With HSE06, we obtain for an O vacancy with added H near the interface of HfO2 on GaN(0001) (0.8 Å into the amorphous HfO2 from interface 1, the Ga face, (0001), of GaN against HfO2) (remark: one site in one model; includes a wider rearrangement of the stack; a lower structure may be missing; the passivant doesn't stay bonded at the defect; not checked against measurements) an E_bind(H) referenced to H interstitial 4.6 Å deep in a-HfO2, EF = EV of GaN, positive for binding of -0.46 eV.